Calculated properties

(11-20) Al5Ni surface (space group P-3m1), thickness t = 5.6 Å / MACE-MPA-0 (machine-learned potential) / specific surface energy 1.08 J/m^2
(100) Pt2HfSi2 surface (space group I4/mmm), thickness t = 3.9 Å / vdW-DF-C09 (remark: doubtful: it includes the strain energy of another functional's geometry) / specific surface energy 1.90 J/m^2
(101) OsK2O2Cl4 surface (space group I4/mmm), thickness t = 5.4 Å / r2SCAN meta-GGA / specific surface energy 0.09 J/m^2
(0001) CuAg8 surface (space group R-3), thickness t = 20.8 Å / r2SCAN meta-GGA / specific surface energy 0.90 J/m^2
Sc3Ga2N5 (space group Immm), (010) surface, 8.9 Å film / r²SCAN+D3(BJ) / specific surface energy 1.41 J/m^2
(110) Mn3Cd2O8 surface (space group C2/m), thickness t = 5.0 Å / PET-OMat-S (machine-learned potential) (remark: not the ground state) / specific surface energy 0.98 J/m^2
(100) TaZr2Ge2 surface (space group P4/mbm), thickness t = 10.4 Å / HISS (remark: doubtful: it includes the strain energy of another functional's geometry) / specific surface energy 2.69 J/m^2
(101) Al8Si surface (space group I4/mmm), thickness t = 14.4 Å / r²SCAN+rVV10 / specific surface energy 1.25 J/m^2